Crystal, Symmetry, Theory, Remark, Result
SnBeTl2Te4, "I-42m, No. 121", DFT-HSE06, -, calculated band gap 0.95 eV
CuMgSc2, "P4/mmm, No. 123", DFT-r2SCAN, -, R at λ = 450 nm 46 %; R at λ = 550 nm 59 %; R at λ = 633 nm 59 %; R at λ = 650 nm 59 %
Ag5Mg7Ca, "Imm2, No. 44", DFT-r2SCAN, -, ratio of absorption cross-section to particle volume for a small sphere suspended in water at wavelengths of 400 to 700 nm 23 μm²/μm³; ratio of absorption cross-section to particle volume for a small sphere suspended in water at wavelengths of 700 to 1350 nm 1.6 μm²/μm³
ScHgCsF6, "P312, No. 149", r2SCAN shifted to the HSE06 gap, -, refractive index in the long-wavelength limit 1.47; electronic dielectric constant 2.16; real part of the complex refractive index at 589 nm 1.48; Δn(λ → ∞) 0.028; Δn(589 nm) 0.030; Abbe no. 58
InCd2AgS4, "Cm, No. 8", r2SCAN+rVV10 shifted to the HSE06 gap, -, refractive index in the long-wavelength limit 2.40; electronic dielectric constant 5.77; real part of the complex refractive index at 589 nm 2.50; Δn(λ → ∞) 0.021; Δn(589 nm) 0.200; threshold energy for direct absorption of 1 per micrometer 1.38 eV
Li2Al2Si3O10·2H2O, "Fdd2, No. 43", DFT-r2SCAN, -, effective electron mass in the c direction 0.53 m0; electron effective mass along the a axis 0.55 m0; electron effective mass along [010] 0.55 m0
Ti4CSb2, "I4/mmm, No. 139", DFT-r2SCAN, -, enthalpy of formation -0.66 eV/atom
Li4DyTm3S8, R-3m, DFT-HSE06, 4f levels left out, calculated band gap 2.92 eV
HfZrCoIr, F-43m, DFT-r2SCAN, -, net magnetization 0.44 μB per atom
FeK6Br8, "I4/mmm, No. 139", r2SCAN+U+rVV10, -, ⟨V_Bader⟩(K) 21.8 Å^3; ⟨V_Bader⟩(Fe) 12.6 Å^3; ⟨V_Bader⟩(Br) 42.6 Å^3
CdTl2NaCl5, "Cmc2_1, No. 36", r2SCAN+rVV10, -, mean atomic volume 27.0 Å³ per atom
C6H20N6O8Pt, P-1, r2SCAN+rVV10 shifted to the HSE06 gap, -, threshold energy for direct absorption of 1 per micrometer 5.03 eV; calculated E_onset − E_g 0.25 eV; threshold energy for direct absorption of 10 per micrometer 5.44 eV; direct absorption coefficient at 589 nm 0.00 per μm; ideal PCE at 0.5 μm absorber thickness (direct transitions only) 0.0 %